{"compound": "Cr₂Zr₂TiO₁₂", "space_group": "P1̄, No. 2", "method": "r2SCAN meta-GGA", "crystallographic density Dx [g/cm3]": 3.92, "formation energy with respect to competing phases [meV atom⁻¹]": 67, "cohesive energy per atom [eV/atom]": 6.01}
{"compound": "cerium dialuminide", "space_group": "I4₁/amd, No. 141", "method": "r2SCAN meta-GGA", "crystallographic density Dx [g/cm3]": 4.37, "formation energy with respect to competing phases [meV atom⁻¹]": 86, "cohesive energy per atom [eV/atom]": 4.15, "DOS at EF [per eV per atom]": 0.88, "observed": "CeAl2 (Fd-3m): density = 4.924 g/cm³ (X-ray density)"}
{"compound": "Ca₄Pt", "space_group": "I4/mmm, No. 139", "method": "r2SCAN meta-GGA", "crystallographic density Dx [g/cm3]": 3.24, "cohesive energy per atom [eV/atom]": 3.29, "DOS at EF [per eV per atom]": 0.558}
{"compound": "Hf₂PS₂", "space_group": "P6₃/mmc, No. 194", "method": "r²SCAN+rVV10", "crystallographic density Dx [g/cm3]": 7.26, "cohesive energy per atom [eV/atom]": 6.23, "DOS at EF [per eV per atom]": 0.359}
{"compound": "PtAl₇F₂₄", "space_group": "C2/m, No. 12", "method": "r2SCAN meta-GGA", "crystallographic density Dx [g/cm3]": 3.68, "formation energy with respect to competing phases [meV atom⁻¹]": 60, "cohesive energy per atom [eV/atom]": 5.12}
{"compound": "BiCuO2", "space_group": "P21/m", "method": "optB86b-vdW", "crystallographic density Dx [g/cm3]": 7.79, "formation energy with respect to competing phases [meV atom⁻¹]": 25}
{"compound": "MgWO4", "space_group": "C2/m", "method": "r2SCAN meta-GGA", "crystallographic density Dx [g/cm3]": 5.60, "formation energy with respect to competing phases [meV atom⁻¹]": 45, "cohesive energy per atom [eV/atom]": 6.12, "observed": "MgWO4 (P2/c): density = 6.89 g/cm³"}
{"compound": "VIO₅", "space_group": "P2₁, No. 4", "method": "r²SCAN+D4", "crystallographic density Dx [g/cm3]": 4.56, "formation energy with respect to competing phases [meV atom⁻¹]": 33}
{"compound": "ruthenia", "space_group": "I4₁/amd, No. 141", "method": "r2SCAN meta-GGA", "crystallographic density Dx [g/cm3]": 6.15, "formation energy with respect to competing phases [meV atom⁻¹]": 223, "cohesive energy per atom [eV/atom]": 4.96, "DOS at EF [per eV per atom]": 0.25, "observed": "RuO2 (P42/mnm): cohesive energy = 5.02 eV per atom (heats of formation); RuO2 (rutile, P42/mnm): density = 6.97 g/cm³"}
{"compound": "ScTiC", "space_group": "F4̄3m, No. 216", "method": "DFT (PBEsol)", "crystallographic density Dx [g/cm3]": 3.90, "formation energy with respect to competing phases [meV atom⁻¹]": 85, "DOS at EF [per eV per atom]": 0.77}
{"compound": "CaSc₄In₂S₈", "space_group": "C2/m, No. 12", "method": "r²SCAN+rVV10", "crystallographic density Dx [g/cm3]": 3.41, "formation energy with respect to competing phases [meV atom⁻¹]": 24, "cohesive energy per atom [eV/atom]": 5.15}
{"compound": "PbCu₁₂Cd₆Ge₅Te₂₄", "space_group": "C2, No. 5", "method": "HSEsol", "crystallographic density Dx [g/cm3]": 6.21, "formation energy with respect to competing phases [meV atom⁻¹]": 13}